| crystal | space group | case | method | remark | result |
|---|---|---|---|---|---|
| Co3Rh2NiAl6 | Immm | - | r2SCAN | doubtful: the average over energy may be far from the value at the Fermi level itself, and can even change the other way | density of states N(E) averaged over approximately EF ± 0.4 eV 0.451 states/eV per atom |
| Ti2SiAsTe2 | - | Vac_Te⁰ center in a sheet, 24-atom cell | r2SCAN+rVV10 | - | density of states N(E) averaged over approximately EF ± 0.4 eV 0.455 states/eV per atom |
| Y3Pd3Zn2Cd | #38 | - | HSE06 | - | density of states N(E) averaged over approximately EF ± 0.4 eV 0.536 states/eV per atom |
| L12 TaCo3 | - | W_Ta center, 25% W | r2SCAN | - | density of states N(E) averaged over approximately EF ± 0.4 eV 0.775 states/eV per atom |
| Zr3Mn8Ga | #156 | Vac_Zr⁰ center (next to 1 Ga, 12 Mn and 3 Zr), 36-atom cell | r2SCAN | doubtful | density of states N(E) averaged over approximately EF ± 0.4 eV 0.913 states/eV per atom; spin polarization near the Fermi level -4.76 % |
| ScCuIn | #157 | In_Sc⁰ center, 27-atom cell | HSE03 | - | density of states N(E) averaged over approximately EF ± 0.4 eV 0.362 states/eV per atom |
| Nb2RhCo2 | #127 | Ni_Rh center, 1 in 6 | PBEsol | - | density of states N(E) averaged over approximately EF ± 0.4 eV 0.870 states/eV per atom |
| AuCu5Sn4Bi2 | #156 | - | optPBE-vdW | - | density of states N(E) averaged over approximately EF ± 0.4 eV 0.415 states/eV per atom |
| MgRuSi4 | #69 | Si_Ru⁰ center, 24-atom cell | MN12-L | - | density of states N(E) averaged over approximately EF ± 0.4 eV 0.318 states/eV per atom |
| Ba2AuZn3 | #69 | - | HSE12s | - | density of states N(E) averaged over approximately EF ± 0.4 eV 0.617 states/eV per atom |
| LaV2Si2C | #123 | Si_i⁰ center, 24-atom cell | optB86b-vdW | - | density of states N(E) averaged over approximately EF ± 0.4 eV 0.647 states/eV per atom |
| θ-tantalum nitride | - | Cl_N center, 1 in 18 | TM | - | density of states N(E) averaged over approximately EF ± 0.4 eV 0.161 states/eV per atom |